According to PBEsol + Kubo-Greenwood, randomly placed interstitial N atoms in Ru (P63/mmc) (6.2 per 100 lattice sites, atoms at rest, averaged over directions) (remark: not checked against measurements) has a residual (zero-temperature) resistivity of 32.3 μΩ·cm and a residual electrical resistivity normalized by defect concentration of 5.2 μΩ cm per % of sites.
At the transition-state theory on rev-vdW-DF2//r2SCAN+rVV10 level, the reaction SnCl4(g) + H* → SnCl3* + HCl(g) (exchange with a surface group; the two bonds swap partners) at a surface Si atom on Si(111) with hydrogen termination (1.15 nm² cell) (remark: not checked against measurements; other bonds change too) shows a base-10 logarithm of the forward reaction rate constant (s⁻¹) from the adsorbed complex at 800 °C of 5.8 and a base-10 logarithm of the forward reaction rate constant (s⁻¹) from the adsorbed complex at 1000 °C of 6.9.
At the PBE0-D3(BJ)/SMD//B3LYP-D4 level, the aqueous oxidation of the Si-Si bond of Si(SiH3)2(OH)-SiH3 (a cluster model of silicon) by HO2⁻ (3 further explicit waters, etchant at 1 mol/L, multistep oxidation) (remark: this method missed its lab check) shows a maximum Gibbs energy rise from the reactants or any minimum to a later transition state at 25 °C of 41.8 kJ/mol and a log10 k (Eyring, per bond, k in s⁻¹, 25 °C, 1 M etchant) of 5.5.
According to r2SCAN + defect scattering theory, Ge_Si in tetragonal MoSi2 (moly disilicide) (I4/mmm) (remark: not checked against measurements; only the initial slope, as a whole at.% may add far less) has a direction-averaged residual resistivity per atomic percent in the dilute limit of 0.153 μΩ cm per at.%, a dρ_0,a/dc (c → 0) of 0.102 μΩ cm per at.% and an out-of-plane (c-axis) residual resistivity per at.%, dilute limit of 0.254 μΩ cm per at.%.
According to LAK with a full core hole on r2SCAN geometries, an O atom (neighbours Zn at 2.05 Å (which has 4 O), In at 2.14 Å (5 O), In at 2.17 Å (6 O), In at 2.27 Å (5 O); 2.54 Å from the defect) at an O vacancy (charge 0; the missing O was bonded to 3 In and 1 Zn; nearest metals In at 1.7 Å, In at 2.1 Å, Zn at 2.4 Å, In at 2.7 Å and Zn at 3.1 Å) in amorphous In-Ga-Zn oxide (In:Ga:Zn = 4:2:3) (1 eV broadening, energy scale calibrated to ZnO's measured peak) (remark: such values missed their lab check; a learned potential made the glass; it may ionize in a larger cell) has an O K-edge XANES onset energy at σ = 0.25 Mb of 531.25 eV, an O K-edge XAS intensity-weighted average energy (IWAE, 528–548 eV) of 538.27 eV, a photon energy of the 1st of 3 absorption maxima at the oxygen K edge of 533.3 eV, a photon energy of O K-edge absorption peak 2 of 3 of 539.1 eV and an E_peak (O K-edge absorption, peak 3 of 3) of 541.9 eV.
According to DFT-r2SCAN, a nearest-neighbor H_i–As_Si pair in α-quartz silicon(IV) oxide (net spin 1 μB at charge -1 and 0 μB at charge -2, in a metastable form at charge -1) (remark: one charge is never the lowest (negative U); the pair isn't bound at some charges; this method missed its lab check) has a (−1/−2) charge transition level above the VBM of 5.43 eV and a (−1/−2) charge transition level below the CBM of 1.17 eV.
According to DD-PBE0 on HSE06 geometries, Fe_Ga in monoclinic InGaZnO4 (indium gallium zinc oxide) (P2/m) (Ga and Zn ordered in rows, charge 0, spin 5/2, about Cs symmetry, nucleus: O with 1 Fe at 1.89 Å, 2 Zn at 1.97 Å and 1 Ga at 2.17 Å, 1.89 Å from the atom with the most spin) has a ¹⁷O isotropic hyperfine coupling constant of -12.4 MHz, an A_dip(¹⁷O) (A∥ = A_iso + 2A_dip) of -2.53 MHz, a ¹⁷O quadrupolar coupling constant C_Q of 1.74 MHz and a local spin population from Voronoi analysis of 0.174 electrons.
At the HSE06 on r2SCAN geometries level, F on C's site at the C core of the basal 30° Shockley partial in hexagonal SiC (carborundum) (P63mc) (4H polytype, Burgers vector 1/3⟨1-100⟩, line along ⟨11-20⟩, glide plane (0001), core structure: glide set, with its core atoms paired along the line, one defect per 12.3 Å of line) (remark: not checked against measurements) shows an ε(0/-1) − E_VBM in the bulk of 3.02 eV.
According to r2SCAN with semicore states, an O atom (bonded to 2 In and 2 Zn at 2.02 to 2.15 Å) in a-In–Ga–Zn–O with cation ratio In:Ga:Zn = 2:1:1 (defect-free, quenched sample 5) (remark: such values missed their lab check; a learned potential made the glass) has a nuclear quadrupole coupling constant C_Q of ¹⁷O of 1.62 MHz.
At the LAK on r2SCAN geometries level, an O atom (bonded to 2 In and 2 Zn at 1.94 to 2.29 Å) in a-In–Ga–Zn–O with cation ratio In:Ga:Zn = 1:1:2 (defect-free, quenched sample 2) (remark: such values missed their lab check; a learned potential made the glass) shows a nuclear quadrupole coupling constant C_Q of ¹⁷O of 1.87 MHz.
At the r2SCAN+rVV10 level, 3-hexyne adsorbed on clean (100)-oriented TiN surface (1.16 nm² cell) shows a shortest distance from the molecule's C to the surface's Ti of 2.04 angstrom, a (d_ads − d_gas)/d_gas for the molecule's most stretched C-C bond of 9 % and a net Bader charge of the adsorbed molecule of -0.81 e.
At the optB88-vdW//rev-vdW-DF2 level, the reaction Ta((CH3)3CN)(N(CH3)2)3(NH)* + H* → Ta((CH3)3CN)(N(CH3)2)2(NH)* + HN(CH3)2* on N-terminated ε-TaN(10-11) (remark: this method puts whole depositions too far uphill) shows a reaction energy with each species adsorbed separately of -0.54 eV.
According to a mean-field microkinetic model on optB88-vdW//rev-vdW-DF2 (worse than guessing on published processes), the thermal ALD cycle MoCl4 → purge → SiHCl3 → purge → H2 → purge for Mo3Si on the Si-terminated (110) surface of Mo3Si (doses: 10 Pa for 2 s then 100 Pa for 10 s then 100 Pa for 10 s, with 5 s purges) (remark: this model missed its lab check; some by-products' volatility is assumed; self-limited growth, off the film's composition; the amount may depend on the film's assumed reach) has a net growth per cycle (GPC) of Mo at 200 °C of 4.8 atoms/nm², a net growth per cycle (GPC) of Si at 200 °C of 3.4 atoms/nm², a net growth per cycle (GPC) of Mo at 300 °C of 12 atoms/nm², a net growth per cycle (GPC) of Si at 300 °C of 24 atoms/nm², a net growth per cycle (GPC) of Mo at 400 °C of 12 atoms/nm² and a net growth per cycle (GPC) of Si at 400 °C of 22 atoms/nm².
According to HSE06//r2SCAN+rVV10, the reaction H(g) → H(surface) on 2D MoS2 (one monolayer thick) after uptake of 11.5 H atoms per nm² (1.40 nm² cell) (remark: not checked against measurements; a rebuilt layer, which a real surface needn't reach) has a mean energy of reaction for building up this coverage from zero of -1.39 eV.
At the HSE06 on r2SCAN geometries level, an In atom (neighbours O at 2.04, 2.11, 2.14, 2.20 and 2.25 Å; nearest metal Zn at 3.06 Å; 4.73 Å from the defect) at an O vacancy (charge +1; the missing O was bonded to 1 In, 1 Ga and 2 Zn; nearest metals Zn at 1.9 Å, Zn at 1.9 Å, Ga at 2.0 Å, In at 2.4 Å and In at 3.3 Å) in a-In–Ga–Zn–O with cation ratio In:Ga:Zn = 2:3:1 (remark: a learned potential made the glass; the structure isn't a minimum in HSE06; this form is never the stable one in HSE06) shows a s-channel spin population in the atom's projector augmented-wave sphere of 0.002 electrons, a p-orbital spin population in the atom's PAW sphere of 0.000 electrons and a spin-up minus spin-down d occupation in the atom's PAW sphere of 0.000 electrons.
At the DD-PBE0 level, vacant O site in amorphous In–Zn oxide (In:Zn = 2:1) (168-atom sample no. 4) (remark: a learned potential made the glass; not checked against measurements) shows a macroscopic migration barrier, highest saddle on the easiest long-range path minus deepest-site energy, q = +2 of 1.25 eV.
According to PBEsol (partly with r2SCAN force constants) + T-matrix and Boltzmann transport, O_i in cubic boron nitride (charge -2, no free-carrier scattering, 1e20 defects/cm³) (remark: the same calculation in r2SCAN missed its lab check on dopants that give free carriers; the defect's scattering is probably a little low) has a k_L (T = 300 K, boundary scattering length 20 nm) of 46.8 W m-1 K-1, a k_L (T = 300 K, boundary scattering length 100 nm) of 95.7 W m-1 K-1 and a k_L (T = 300 K, boundary scattering length 1000 nm) of 167 W m-1 K-1.
According to DFT-r2SCAN, an O atom (bonded to 1 In, 1 Ga and 1 Zn at 1.80 to 2.02 Å) in amorphous In-Ga-Zn oxide (In:Ga:Zn = 1:3:2) (defect-free, quenched sample 7) (remark: such values missed their lab check; a learned potential made the glass) has a nuclear quadrupole coupling constant C_Q of ¹⁷O of 5.37 MHz and a quadrupole asymmetry parameter η of 0.11.
At the rev-vdW-DF2 level, Ti(C6H6)2 adspecies on the Si termination of C54 TiSi2(111) shows a zero-point energy change on adsorption (ΔZPE) of 0.07 eV, an adsorbate net charge from Bader charge analysis of 0.40 e, a ΔWF on adsorption, 1.82 nm² per adsorbate of -1.05 eV and an upper end of the adsorbate's harmonic vibrational spectrum of 3131 cm^-1.
According to transition-state theory on PBEsol, an isolated Rh adatom at an Sb-alloyed A-type step edge on Rh(111) (Sb in alternate edge sites) (remark: the same calculation in r2SCAN+rVV10 missed its lab check on barriers; the adatom is metastable, as it's lower once it enters or rearranges the surface; the added element's arrangement is assumed; only a scale, as the barrier is under 3 kT) has a hop frequency per pathway on the terrace at 400 °C of 1.5e+11 s⁻¹.
At the LAK level, Ca4In2N (I41/amd) (r2SCAN structure) shows a mean Fermi velocity v_F of 5.21 ×10⁵ m/s.
According to a collision-limit estimate on CCSD(T)//PBE0-D3(BJ), the gas-phase reaction Ga(tBu)Cl2 → GaCl2 + tBu (remark: not checked against measurements) has a maximum possible log10 k∞ at 200 °C, k∞ in s⁻¹ of -11.8, a maximum possible log10 k∞ at 300 °C, k∞ in s⁻¹ of -6.3 and a maximum possible log10 k∞ at 400 °C, k∞ in s⁻¹ of -2.5.
According to r2SCAN with a full core hole, an O atom (neighbours Ga at 1.86 Å (which has 4 O), Ga at 1.86 Å (4 O), Zn at 2.06 Å (4 O); 2.3 Å from the defect) at an O vacancy (charge +2; the missing O was bonded to 1 In, 1 Ga and 1 Zn; nearest metals Ga at 2.3 Å, Zn at 2.4 Å, In at 2.5 Å, Ga at 2.7 Å and Zn at 3.2 Å) in a-In–Ga–Zn–O with cation ratio In:Ga:Zn = 1:3:6 (remark: such values missed their lab check; a learned potential made the glass) has an O K-edge XAS onset shift vs. the same atom in the defect-free structure of 0.35 eV and a change in oxygen K-edge X-ray absorption centroid energy from that of the same atom without the defect of 0.15 eV.
At the DFT-r2SCAN level, H_i in sphalerite zinc telluride (in its lowest form at each charge) (remark: not checked against measurements) shows a relaxation volume (charge state -1, electron reservoir at the VBM) of 4.7 Å³, a defect relaxation volume in charge state -1 at E_F = E_CBM of -11.5 Å³, a minimum dE_f/dε over defect orientations for biaxial tensile strain in the (001) plane, q = -1, E_F at the VBM of -17 meV/%, an upper bound over defect orientations of the formation energy change per unit tensile biaxial strain in the (001) plane, charge -1, Fermi level at VBM of -6 meV/%, a lowest slope of formation energy vs. tensile strain among defect orientations, uniaxial stress along [110], charge -1, Fermi level at the valence band maximum of -11 meV/% and a formation energy change per unit tensile strain under [110] uniaxial stress, highest value over orientations, q = -1, E_F at the valence band maximum of 5 meV/%.